DFT results

Formula	Space group	Method	Result
monoclinic GeKTe3V	#11	r2SCAN+rVV10	effective mass of electrons along the crystallographic b axis 3.3 m_e; conduction-band effective mass along a 5.6 m_e
Pd5AuSi	P4/mmm	r2SCAN	Pd 4d contribution to N(EF) in states per eV per Pd atom 0.25; Au 5d contribution to N(EF) in states per eV per Au atom 0.19; Si 3p contribution to N(EF) in states per eV per Si atom 0.27